At the LDA level, Mn2Co4SiGe in P4/mmm (1 + 1 superlattice) shows a magnetocrystalline anisotropy per volume (positive for an easy axis) of 0.050 MJ/m³, an orbital moment of the most magnetic element of 0.017 μB, a Poisson's ratio (Hill average) of 0.308, a longitudinal speed of sound in a polycrystal of 6.839 km/s, a transverse speed of sound in a polycrystal of 3.603 km/s and an elastic Debye temperature of 544.4 K.

According to LDA, Co4Fe2AlGa in P4/mmm (1 + 1 superlattice) has a magnetocrystalline anisotropy per volume (positive for an easy axis) of 0.025 MJ/m³, an orbital moment of the most magnetic element of 0.052 μB, a Poisson's ratio (Hill average) of 0.300, a longitudinal speed of sound in a polycrystal of 6.606 km/s, a transverse speed of sound in a polycrystal of 3.529 km/s and an elastic Debye temperature of 531.2 K.